Simulation summary

Compound & Symmetry & Case & Theory & ¹⁷O isotropic hyperfine coupling constant [MHz] & Uniaxial hyperfine constant b of the oxygen-17 nucleus (A∥ = a + 2b) [MHz] & Quadrupolar coupling constant χ of oxygen-17 [MHz] & Asymmetry of the EFG tensor & Spin density integrated over the atom's Voronoi cell [electrons] & s-orbital spin population in the atom's PAW sphere [electrons] \\
\hline
monoclinic HfO2 & P2_1/c & technetium dopant on a hafnium site, charge 0, spin 3/2, about C1 symmetry, nucleus: O with 1 Tc at 1.93 Å and 2 Hf at 2.06 to 2.16 Å, 1.93 Å from the atom with the most spin & hybrid DFT (HSE06) & -1.40 & 3.65 & -3.39 & 0.39 & 0.116 & 0.001 \\